Crystal, Space group, Case, Theory, Remark, Result, observed
SbTeSe3, P21/m, -, "Meep, on r2SCAN+rVV10", -, polarization extinction ratio (PER) of the wire grid at 193 nm 10.8 dB; WGP transmittance at 193 nm 23 %, -
Zr3TiO8, I-42m, (105) surface, r2SCAN+rVV10, -, surface energy γ 1.69 J m-2, -
LiInGeO4, #62, -, DFT-HSE06, -, calculated VBM–CBM gap 4.26 eV, -
TiS3, #11, (100)-oriented surface, r2SCAN+D4, -, surface energy γ 0.30 J m-2, -
Hg6Sb5Br7, #205, -, r2SCAN+rVV10, -, crystallographic density D_x 7.08 g/cm^3; energy relative to competing phases -24 meV per atom; energy of cohesion 2.00 eV atom⁻¹, -
ψ-Au3In2, -, -, DFT-r2SCAN, -, atomic volume 21.2 A^3/atom, -
Al4As2O9, #55, temperature: 300, DFT-HSE06, -, "highest principal lattice thermal conductivity at room temperature from the Peierls–Boltzmann equation with the HSE06 hybrid functional 20.64 W m-1 K-1; HSE06-BTE average κ_lat at room temperature with no isotope scattering 16.22 W m-1 K-1; 4ph share of the total scattering rate of heat-carrying phonons at room temperature (HSE06 phonon BTE) 3.0 %; phonon mean free path at 50% cumulative lattice thermal conductivity at room temperature (BTE, HSE06) 97.5 nm; lattice thermal conductivity κ_a at room temperature (Boltzmann transport, HSE06 hybrid functional) 12.27 W m-1 K-1; HSE06 phonon thermal conductivity in the b direction at room temperature from Boltzmann transport theory 15.52 W m-1 K-1", -
ordered AlSb0.125As0.875, #216, "temperature: 600, carriers: electrons, doping: 19", DFT-r2SCAN, -, longitudinal modulus used as AMSET input 129 GPa, -
CdBe3Se4, #160, -, DFT-r2SCAN, -, atomic volume 19.8 A^3/atom, -
Nd2(CN2)3, #12, -, r2SCAN+rVV10, 4f moments left out, total magnetic moment per atom 0.00 Bohr magnetons per atom, -
TiNbN2, P4/mmm, -, DFT-r2SCAN, -, ΔH_f -1.53 eV atom⁻¹, -
W3Ni2N, #213, "(110)-oriented surface, no spin", DFT-r2SCAN, -, surface energy γ 2.95 J m-2, -
Mn3Ru, #63, -, DFT-r2SCAN, -, G 60 GPa; Young's modulus E 154 GPa, -
Ag2CdSiSe2S2, C2, -, "r2SCAN, of the electrons alone, at long wavelengths", -, birefringence Δn 0.054; refractive index (RI) 2.544, -
Li2Ba6Zn, #69, (001)-oriented surface, DFT (LDA), -, workfunction 2.83 eV, -
ordered Hg0.75Zn0.25S, #215, "temperature: 300, mass of: Zn, mass: 200.6", "Boltzmann equation in r2SCAN+rVV10, with Zn's mass set to 200.6", -, "coherence fraction κ_C/(κ_P + κ_C) at room temperature from r2SCAN BTE calculations with one element's mass modified 22.44 %; four-phonon scattering fraction for heat-carrying modes at room temperature from the Boltzmann transport equation with r2SCAN and an altered atomic mass for one element 49.4 %; phonon mean free path at 50% cumulative lattice thermal conductivity at room temperature (BTE, r2SCAN, one element's mass changed) 4.5 nm; lattice thermal conductivity along the a axis at room temperature from the Boltzmann transport equation in r2SCAN with the atomic mass of one element changed 0.74 W m-1 K-1; b-axis lattice thermal conductivity at room temperature (BTE, r2SCAN) with the atomic mass of one element changed 0.74 W m-1 K-1; r²SCAN Boltzmann transport lattice thermal conductivity κ_lat along c at room temperature with an artificial mass for one element 0.74 W m-1 K-1", -
NaTaSiO5, C2/c, -, r2SCAN+rVV10, -, largest longitudinal-mode acousto-optic figure of merit 1.77 10⁻¹⁵ s³/kg; maximum Brillouin figure of merit n⁷p²/(ρv) 85.9 10⁻⁹ m² s/kg; pressure derivative of the average refractive index (dn/dP) 2.29 10⁻³ per GPa; maximum stress-optic coefficient 6.45 per TPa, -
Ti2NbGe2, P4/mbm, -, DFT-r2SCAN, -, width of the spectral range with hyperbolic behavior 0.00 eV; C*_ab 2; CIELAB L* 76; CIE a* 1; colour coordinate b* 2; smallest principal value of ħω_p 3.17 eV, -
MgZnPN3, #9, -, r2SCAN+rVV10, -, K_0 182 GPa, -
ordered InSe0.75S0.25, #186, -, "derived from AMSET without the carriers' screening of phonons (r2SCAN's bands fitted to HSE06's, with spin-orbit coupling), and from the phonons' Boltzmann equation (r2SCAN+rVV10)", -, "figure of merit zT at 900 K and optimal electron doping, with κ_l scaled from its 300 K value 0.204", -
CuAu-I ordered In0.5Ga0.5As, #115, -, B3LYP, -, calculated E_g^dir 0.36 eV; crystallographic density D_x 5.18 g/cm^3; energy relative to competing phases 23 meV per atom, "In0.5Ga0.5As (alloy, F-43m): band gap = 0.81 eV"
Ta4Fe4Si7, #139, -, DFT-r2SCAN, -, largest site-resolved magnetic moment 1.58 μ_B; magnetic polarization J 0.00 T; absolute spin polarisation at the Fermi level 0.00 %; magnetic energy difference ΔE = E_other − E_FM (lowest-energy other order) -25 meV per magnetic atom, -
GdIrIn, #189, -, DFT-r2SCAN, the magnetic order is undecided, largest site-resolved magnetic moment 7.09 μ_B; magnetic polarization J 0.00 T; absolute spin polarisation at the Fermi level 0.00 %; magnetic energy difference ΔE = E_other − E_FM (lowest-energy other order) -4 meV per magnetic atom, -
HgBeS2, #122, -, r2SCAN+rVV10, -, ΔH_f -0.70 eV atom⁻¹, -